Computed values

## silver bismuth oxide AgBiO3 (C2/m)
DFT-r2SCAN results
highest zone-centre vibration of the computed cell: 535.3 cm⁻¹

## iron gallium silicide Fe3GaSi2 (P6/mmm), +1.6% (0001) biaxial strain
PET-OMat-S (machine-learned potential) results
highest zone-centre vibration of the computed cell: 437.2 cm⁻¹
energy relative to the unstrained cell: 8.988 meV/atom
mean in-plane stress, positive in tension: 6.199 GPa

## InAgCsFrCl6 (F-43m)
r²SCAN+D3(BJ) results
highest zone-centre vibration of the computed cell: 286.5 cm⁻¹
energy of mixing from Fr2AgInCl6 and Cs2AgInCl6 in the Fm-3m structure: 0.208 meV/atom

## intermetallic PtMg2 (Fm-3m)
PET-OMat-S (machine-learned potential) results
highest zone-centre vibration of the computed cell: 280.4 cm⁻¹

## Cd3SeTe2 (I-4m2)
SG4 results
highest zone-centre vibration of the computed cell: 170.6 cm⁻¹

## AgAuCd2Ga2Te6 (P1)
SOGGA results
highest zone-centre vibration of the computed cell: 217.8 cm⁻¹

## Bi3SbTe6 (Cm)
PET-OMAD-S+D3(BJ) (machine-learned potential) results
highest zone-centre vibration of the computed cell: 156.3 cm⁻¹
energy of mixing from Bi2Te3 and Sb2Te3 in the R3m structure: 0.253 meV/atom

## wurtzite CdSe (P63mc)
DFT-PBEsol results
highest zone-centre vibration of the computed cell: 183.9 cm⁻¹

## NaLiCuPS4 (I-4)
DFT-HSE06 results
highest zone-centre vibration of the computed cell: 546.0 cm⁻¹

## CaCs2I3Cl (Immm)
DFT-r2SCAN results
highest zone-centre vibration of the computed cell: 257.6 cm⁻¹
energy of mixing from Cs2CaI4 and Cs2CaCl4 in the I4/mmm structure: -16.76 meV/atom

## CrAu4 (C2/m), +4.5% biaxial strain in the (001) plane
SevenNet-l3i5 (machine-learned potential) results
highest zone-centre vibration of the computed cell: 153.0 cm⁻¹

## SnAgBaNaTe2S2 (C2)
PET-OMAD-S (machine-learned potential) results
highest zone-centre vibration of the computed cell: 330.5 cm⁻¹